Calculated properties

| compound | space group | functional | net spin moment [μB per atom] |
|---|---|---|---|
| Y5Ni2Bi | I4/mcm | DFT-r2SCAN | 0.0 |
| LaRu2Si2 | No. 139 | DFT-r2SCAN | 0.0 |